Compound  Method  Separation work [J m-2]  Work of adhesion (capped at twice the metal surface energy) [J m-2]  Contact angle (CA) [deg]  Interfacial spacing d [Å]
HfC(001) (rock salt structure) with a W(110) overlayer  r2SCAN+rVV10  3.62  3.62  94.3  1.62